With harmonic transition-state theory on optB88-vdW//rev-vdW-DF2, we obtain for the chain-breaking step C6* → CCCC* + C2* on the Si-terminated TaSi2(10-12) slab (chain-C6: a chain of bare carbon atoms) (remark: the same calculation in rev-vdW-DF2 missed its lab check on barriers) a log10(k1/s⁻¹), forward step, T = 200 °C of -0.5, a log10(k1/s⁻¹), forward step, T = 300 °C of 2.0, a log10(k1/s⁻¹), forward step, T = 400 °C of 3.7 and a log10 of the reverse rate coefficient in s⁻¹ per surface site at 300 °C, for unit coverages of the reacting species of 2.0.